{"compound": "Ni6SiAs", "space_group": "P4/mmm, #123", "system": "cell parameters taken from Ni6SiSb", "method": "r²SCAN+rVV10", "remark": "doubtful: the average over energy may be far from the value at the Fermi level itself, and can even change the other way", "D(E) averaged from about 0.2 eV below to about 0.2 eV above E_F [states/eV per atom]": 0.667}
{"compound": "Heusler LiAg2In", "method": "r²SCAN+SOC", "D(E) averaged from about 0.2 eV below to about 0.2 eV above E_F [states/eV per atom]": 0.267, "average electron speed at the Fermi level [10⁵ m/s]": 13.02}